Sn4PbSeTe4 (I4mm), +2% isotropic strain within the (100) plane by PBEsol → volume per atom 31.5 Å^3/atom
Ga2ZnMgSr (I-4m2), P = 3 GPa by PET-OMat-S (machine-learned potential) → volume per atom 21.2 Å^3/atom